Calculated properties

Within r²SCAN+rVV10, BaBiTeS2 (C2) is found to have a formation energy per atom of -1.1 eV atom⁻¹. Within DFT (r2SCAN), Na2TiGeO5 (P4/nmm) is found to have a formation energy per atom of -2.4 eV atom⁻¹. Within DFT (r2SCAN), Ba3Ce4O9 (R3) is found to have a magnetic moment per atom of 0.2 μ_B/atom. ZnSiF6 (R-3) was studied in DFT (PBE), where its calculated bandgap equals 5.7 eV. Bi3Sb2Te4I (R3m) was studied in r²SCAN+D4, where its magnetic moment per atom equals 0.0 μ_B/atom. Within r²SCAN+U, Sr2MnInO5 (strontium manganese indium oxide) (Ima2) is found to have a theoretical density of 5.66 g/cm^3 and a decomposition energy (negative if stable) of 34 meV/atom. Within hybrid DFT (HSE06), CuHgSeBr (Pmma) is found to have a calculated direct band gap of 1.81 eV. Rb2Na4(O2)3 (P-6m2) was studied in hybrid DFT (HSE06), where its calculated bandgap equals 3.2 eV.